PBEsol gives Fe3Pt2Ni5 [C2/m, no. 12] ((001) biaxial strain, ε = +4.5%) a mean density of states in a window of roughly ±0.2 eV centred on E_F of 1.230 states/eV per atom, a spin polarisation near the Fermi level of -66.90 % and a maximum site-projected spin moment of 2.901 Bohr magnetons.
PBE gives Ag5CuSn2 [Pmm2, no. 25] (under uniaxial strain of +0.5% in the [010] direction) a mean density of states in a window of roughly ±0.2 eV centred on E_F of 0.287 states/eV per atom, an elastic strain energy of 0.062 meV atom⁻¹ and a uniaxial stress (tension positive) of 0.318 GPa.